| compound | symmetry | case | theory | remark | calculated energy gap [eV] |
|---|---|---|---|---|---|
| GeIrS | P2₁/c, no. 14 | - | HSE06 hybrid DFT | - | 0.7 |
| CdTl₂F₄ | Pbam, no. 55 | - | HSE06 hybrid DFT | - | 3.2 |
| K₂Se | Pnma, no. 62 | - | HSE06 hybrid DFT | - | 3.0 |
| TcO₅S | C2/c, no. 15 | - | HSE06 hybrid DFT | - | 2.0 |
| Fe₂PbF₆ | Fddd, no. 70 | - | r2SCAN+U | - | 2.8 |
| LaNa₃O₃ | Pm-3m, no. 221 | - | HSE06 hybrid DFT | - | 2.3 |
| BiGd₄O₄Br | Pmmn, no. 59 | - | r2SCAN+rVV10 | - | 0.0 |
| Fe₃MnAs₄ | Pm, no. 6 | - | r2SCAN meta-GGA | - | 0.0 |
| MgGaSe2Br | P-3m1 | - | HSE06 hybrid DFT | - | 1.7 |
| Ni₄Hf₃Tm | Pm, no. 6 | - | r2SCAN meta-GGA | 4f levels left out | 0.0 |
| NiRb₃O₂ | P4₂/mnm, no. 136 | - | r2SCAN+rVV10 | - | 0.7 |
| Ti₄Fe₃O₁₃ | Cm, no. 8 | - | r2SCAN+U | - | 0.0 |
| ZnMgSrN₂ | P3m1, no. 156 | - | HSE06 hybrid DFT | - | 2.1 |
| Sr₂Ge₃O₈ | P-1, no. 2 | - | HSE06 hybrid DFT | - | 4.9 |
| Ni₉Co₈Y₂ | R-3m, no. 166 | - | r2SCAN meta-GGA | - | 0.0 |
| Li4CdN2 | Immm | - | HSE06 hybrid DFT | - | 1.6 |
| BaCuNbSe4 | I-4 | - | DD-r2SCANH with spin-orbit coupling | - | 2.3 |
| CaN₆ | Fddd, no. 70 | - | r2SCAN meta-GGA | - | 3.9 |
| Ni₂CdF₆ | P4₂/mnm, no. 136 | - | r2SCAN+U | - | 4.3 |
| Rb3Gd5O9 | P3m1 | - | r2SCAN meta-GGA | - | 2.9 |
| Rb2NaLiTe2 | P-4m2 | - | r2SCAN meta-GGA | - | 2.7 |
| RbSrYF6 | P-6 | - | DD-r2SCANH with spin-orbit coupling | - | 12.3 |
| AcTaO4 | Cmc21 | - | HSE06 hybrid DFT | - | 4.8 |
| Be₂La₂O₅ | C2/c, no. 15 | - | HSE06 hybrid DFT | - | 5.7 |
| Ag2SrGeSe4 | I222 | - | HSE06 hybrid DFT | - | 0.8 |
| PaLi₃Se₄ | P2/c, no. 13 | - | DD-r2SCANH with spin-orbit coupling | - | 2.3 |
| VRe2 | P-3m1 | no spin | r2SCAN meta-GGA | - | 0.0 |
| Ni₄USi | Cmmm, no. 65 | treated as non-magnetic | r2SCAN meta-GGA | - | 0.0 |
| BaAl2Te4 | P4/nbm | - | HSE06 hybrid DFT | - | 2.3 |
| Zn₂BaSb₂ | Pnma, no. 62 | - | HSE06 hybrid DFT | - | 0.2 |
| LiSr2Be2AlO6 | P-3m1 | - | HSE06 hybrid DFT | - | 5.2 |
| CaLi₂SiO₄ | I-42m, no. 121 | - | HSE06 hybrid DFT | - | 7.2 |